## InGaPAs [P2221]
r2SCAN results
polycrystalline shear modulus in the Voigt-Reuss-Hill approximation: 39.91 GPa
Hill-averaged Young's modulus: 100.6 GPa
Poisson's ratio from the Hill-averaged bulk and shear moduli: 0.260
hardness (Vickers, empirical estimate): 6.026 GPa
v_L (polycrystal): 4.968 km s⁻¹

## LiScTe2 [R-3m]
PBEsol results
polycrystalline shear modulus in the Voigt-Reuss-Hill approximation: 24.94 GPa
Hill-averaged Young's modulus: 61.73 GPa
C11: 82.72 GPa
C12: 21.93 GPa
C13: 21.98 GPa

## PtZrHfSe3STe2 [Cm, #8]
PET-OMat-S+D3(BJ) (machine-learned potential) results
polycrystalline shear modulus in the Voigt-Reuss-Hill approximation: 24.17 GPa
Hill-averaged Young's modulus: 59.44 GPa
highest Γ-point phonon frequency of the simulation cell: 370.3 cm^-1
Poisson's ratio from the Hill-averaged bulk and shear moduli: 0.230

## TiZr2Ru [I4/mmm]
PET-MAD-S 1.6 (machine-learned potential) results
polycrystalline shear modulus in the Voigt-Reuss-Hill approximation: 49.96 GPa
Hill-averaged Young's modulus: 129.7 GPa
C11: 170.8 GPa
C12: 109.3 GPa
C13: 73.90 GPa
C33: 131.9 GPa

## Pb4S3Se [C2/m]
PBEsol results
polycrystalline shear modulus in the Voigt-Reuss-Hill approximation: 32.05 GPa
Hill-averaged Young's modulus: 81.24 GPa
Poisson's ratio from the Hill-averaged bulk and shear moduli: 0.268
v_L (polycrystal): 3.574 km s⁻¹
transverse sound velocity v_t of the polycrystalline aggregate: 2.014 km s⁻¹
Debye temperature from elastic constants: 224.1 K

## ordered Sn0.25Ge0.375Si0.375 [Cm, #8]
GFN1-xTB (tight binding) results
polycrystalline shear modulus in the Voigt-Reuss-Hill approximation: 30.37 GPa
Hill-averaged Young's modulus: 80.14 GPa
highest Γ-point phonon frequency of the simulation cell: 371.2 cm^-1
mixing enthalpy with respect to Cm Ge5Si3 and Cm Sn5Si3: -159.2 meV/atom
Poisson's ratio from the Hill-averaged bulk and shear moduli: 0.319
hardness (Vickers, empirical estimate): 4.586 GPa

## Mo2TaTi [F-43m, #216]
PET-OMAD-S (machine-learned potential) results
polycrystalline shear modulus in the Voigt-Reuss-Hill approximation: 46.53 GPa
Hill-averaged Young's modulus: 129.4 GPa
C11: 276.6 GPa
C12: 156.0 GPa
C44: 39.10 GPa
Poisson's ratio from the Hill-averaged bulk and shear moduli: 0.390

## Ga3AlNSb3 [Pm]
PET-MAD-S 1.6 (machine-learned potential) results
polycrystalline shear modulus in the Voigt-Reuss-Hill approximation: 30.05 GPa
Hill-averaged Young's modulus: 77.63 GPa
highest Γ-point phonon frequency of the simulation cell: 517.7 cm^-1
Poisson's ratio from the Hill-averaged bulk and shear moduli: 0.291
v_L (polycrystal): 4.314 km s⁻¹
transverse sound velocity v_t of the polycrystalline aggregate: 2.341 km s⁻¹